DFT results

Compound, Space group, Theory, Result
Cr2AgTbO8, I-4m2, r2SCAN, closest Cr–O contact distance 1.64 Å; closest Tb–O contact distance 2.32 Å; closest Ag–O contact distance 2.36 Å
Cr9P8O32, P-1, r²SCAN+U, electron occupation of the 3d subshell per chromium atom 4.1; Cr 3d-band center vs. EF (occupied states) -3.31 eV; electron occupation of the 3p subshell per phosphorus atom 1.0; P 3p-band center vs. EF (occupied states) -7.51 eV; electron occupation of the 2p subshell per oxygen atom 5.0; O 2p-band center vs. EF (occupied states) -5.39 eV